Computed values

## Fm-3m NaH(100) on I4/mmm BaO2(001)
r2SCAN+rVV10 results
separation work: 0.322 J/m2
smallest cross-interface atomic separation: 2.56 Å
interfacial dipole energy: 0.0927 eV

## Im-3m W(110) on I41/amd ScPO4(110)
r2SCAN+rVV10 results
remark: this method failed a lab check: work of separation
separation work: 1.28 J/m2